Simulation summary

crystal, symmetry, case, theory, remark, highest-frequency Γ mode without LO–TO splitting [1/cm]
SrAgBi, I41md, P = 2 GPa, MACE-MPA-0 (machine-learned potential), without LO-TO splitting, 150
CsCl-type MnRh, -, +1.6% (110) biaxial strain, CHGNet 0.3.0 (machine-learned potential), without LO-TO splitting, 118